Ge3AsO4F3 [R3, No. 146] | optPBE-vdW | atomic volume 17.3 A^3/atom